Formula  Space group  Case  Method  Result
V3Cr5 intermetallic  Im-3m, #229  -  MN12-L  electronic DOS in a window of about ±0.4 eV centered on the Fermi energy 0.742 states/eV per atom
ZrNi2Si2  I4/mmm  Ag substituting for Zr, 1 in 5  AM05  electronic DOS in a window of about ±0.4 eV centered on the Fermi energy 0.563 states/eV per atom
Cd3Y3Au2Ag  P-62m  -  rMS-RPBEl  electronic DOS in a window of about ±0.4 eV centered on the Fermi energy 0.647 states/eV per atom
Sc3Co7Ga2 intermetallic  C2/m, #12  Fe incorporated on the Co sublattice (FeCo) (6-fold site), 1 out of 21  DFT (PBEsol)  electronic DOS in a window of about ±0.4 eV centered on the Fermi energy 1.121 states/eV per atom; spin polarization ratio near the Fermi energy -31.31 %; total spin magnetic moment of the cell 13.91 μ_B; largest on-site spin moment 1.808 μ_B